Computed values

When In2MoO6 [P42/mnm] is calculated with r2SCAN meta-GGA, the calculated lowest direct band-gap energy E_dir is 1.339 eV.

We ran DFT-LDA on a P atom occupying a Se lattice site in In4Te2SeS [P3m1] (1 in 4) and found that its calculated E_gap (HOMO-LUMO) is 0.000 eV.

When the (001) surface of GeSiO4 [P21] (21.1 Å film) is calculated with GGA-PBEsol, the mean distance to the closest neighbouring atom is 1.666 Å, the film thickness t from the outermost nuclear positions is 20.64 Å and the minimum nearest-neighbour distance is 1.630 Å.

When ilmenite MgSnO3 is calculated with HSE06 hybrid DFT, the calculated energy band gap is 4.40 eV. In experiments on MgSnO3 (phase not stated), the optical gap is 3.38 eV (film, direct allowed, spray-deposited from 1:1 Mg:Sn solution, annealed at 500 C, Tauc plot).